With PBEsol, we obtain for Al$_5$GaP$_6$ (space group P31m, No. 157) (+1% axial strain in the [11$\bar{2}$0] direction) a strain averaged over the two transverse directions of -0.253 %.
With r2SCAN+D3(BJ), we obtain for MnFeSe2 (space group P-4m2) (-1.5% uniaxial strain along [001]) a strain averaged over the two transverse directions of 0.156 %.
With r²SCAN, we obtain for In$_6$IrO$_{12}$ (space group R$\bar{3}$, No. 148) (-0.5% axial strain in the [0001] direction) a strain averaged over the two transverse directions of 0.165 %.
Calculations on Cu$_2$LuO$_4$ (space group I4$_1$/a, No. 88) (+1% axial strain in the [001] direction) with r²SCAN yield a strain averaged over the two transverse directions of -0.312 %.
Calculations on O$_4$Sn$_2$Ti (space group P4$_2$/mbc, No. 135) (-1.5% axial strain in the [110] direction) with r²SCAN yield a strain averaged over the two transverse directions of 0.305 %.
Calculations on Bi$_2$CdS$_4$ (space group R$\bar{3}$m, No. 166) (-0.75% axial strain in the [1$\bar{1}$00] direction) with HSE06+D3 yield a strain averaged over the two transverse directions of 0.248 %.
Calculations on NbW2MoS8 (space group P3m1) (+1.2% uniaxial strain along [1-100]) with r2SCAN+rVV10 yield a strain averaged over the two transverse directions of -0.238 %.
With r²SCAN, we obtain for GaHf$_2$Ni$_4$Zn (space group P$\bar{3}$m1, No. 164) (+1.6% axial strain in the [1$\bar{1}$00] direction) a strain averaged over the two transverse directions of -0.536 %.
Calculations on CsIn$_3$ (space group I$\bar{4}$m2, No. 119) (-1% axial strain in the [001] direction) with HSE06 yield a strain averaged over the two transverse directions of 0.177 %.
With r²SCAN, we obtain for ordered Ta$_{0.5}$Nb$_{0.5}$WCo$_4$ (space group P3m1, No. 156) (-1.5% axial strain in the [1$\bar{1}$00] direction) a strain averaged over the two transverse directions of 0.418 %.
Calculations on In3Ga3P5As (space group P3m1) (+2% uniaxial strain along [1-100]) with r²SCAN yield a strain averaged over the two transverse directions of -0.483 %.
Calculations on Sn4S5Te3 (space group P3m1) (-1% uniaxial strain along [1-100]) with r2SCAN+D3(BJ) yield a strain averaged over the two transverse directions of 0.355 %.
Calculations on MgNi$_6$ScTi$_4$ (space group I4/mmm, No. 139) (-2.4% axial strain in the [110] direction) with r²SCAN yield a strain averaged over the two transverse directions of 0.882 %.
With PBEsol, we obtain for Cu$_4$LaMg$_2$Sm (space group P$\bar{6}$m2, No. 187) (-1% axial strain in the [0001] direction) a strain averaged over the two transverse directions of 0.378 %.
Calculations on ordered Mg$_{0.2}$Cd$_{0.4}$Hg$_{0.4}$Te (space group I$\bar{4}$m2, No. 119) (+2% axial strain in the [001] direction) with HSE06 yield a strain averaged over the two transverse directions of -0.769 %.
With r²SCAN, we obtain for Pt$_4$Ru$_5$ (space group I4/mmm, No. 139) (+2% axial strain in the [110] direction) a strain averaged over the two transverse directions of -0.566 %.
Calculations on CdMg$_2$O$_7$Zn$_4$ (space group R3m, No. 160) (-4.5% axial strain in the [0001] direction) with r²SCAN yield a strain averaged over the two transverse directions of 1.404 %.
With r²SCAN, we obtain for F$_6$InZn (space group R$\bar{3}$, No. 148) (-1.2% axial strain in the [0001] direction) a strain averaged over the two transverse directions of 0.703 %.
With r²SCAN, we obtain for MoN (space group P6$_3$/mmc, No. 194) (+2.4% axial strain in the [1$\bar{1}$00] direction) a strain averaged over the two transverse directions of -0.548 %.
Calculations on Co$_2$CuHf$_4$ (space group R$\bar{3}$m, No. 166) (-1.2% axial strain in the [0001] direction) with r²SCAN yield a strain averaged over the two transverse directions of 0.419 %.
With HSE06, we obtain for S$_7$SeSn$_3$Ti (space group R3m, No. 160) (+1% axial strain in the [0001] direction) a strain averaged over the two transverse directions of -0.215 %.
Calculations on Hg$_5$MgSeTe$_5$ (space group P3m1, No. 156) (-2.25% axial strain in the [1$\bar{1}$00] direction) with r²SCAN yield a strain averaged over the two transverse directions of 0.797 %.
With HSE06, we obtain for AgBa$_2$O$_6$Sb (space group I4/m, No. 87) (+2.4% axial strain in the [001] direction) a strain averaged over the two transverse directions of -0.583 %.
With r²SCAN, we obtain for Rh2Pd2SbAs (space group P4mm) (+1% uniaxial strain along [110]) a strain averaged over the two transverse directions of -0.279 %.
With r2SCAN+rVV10, we obtain for AlGa$_2$N$_2$P (space group P6$_3$mc, No. 186) (-4.5% axial strain in the [1$\bar{1}$00] direction) a strain averaged over the two transverse directions of 1.184 %.
With PBEsol, we obtain for URuGa5 (space group P4/mmm) (+1.6% uniaxial strain along [001]) a strain averaged over the two transverse directions of -0.584 %.
Calculations on HgZn5S5Se (space group P3m1) (-1.6% uniaxial strain along [0001]) with HSE06 yield a strain averaged over the two transverse directions of 0.444 %.
Calculations on MgTaCo4Ga2 (space group P4/mmm) (+0.75% uniaxial strain along [110]) with r²SCAN yield a strain averaged over the two transverse directions of -0.264 %.
Calculations on Ruddlesden-Popper Sr2SnO4 (space group I4/mmm) (-3% uniaxial strain along [110]) with HSE06 yield a strain averaged over the two transverse directions of 0.836 %.
Calculations on OZr$_3$ (space group R$\bar{3}$c, No. 167) (+0.75% axial strain in the [11$\bar{2}$0] direction) with r²SCAN yield a strain averaged over the two transverse directions of -0.244 %.
With PBEsol, we obtain for Co$_5$NiPd$_4$ (space group P3m1, No. 156) (+2% axial strain in the [1$\bar{1}$00] direction) a strain averaged over the two transverse directions of -0.582 %.
With r²SCAN, we obtain for ordered Ba$_{0.75}$Sr$_{0.25}$Mg (space group P4/mmm, No. 123) (-1.5% axial strain in the [001] direction) a strain averaged over the two transverse directions of 0.452 %.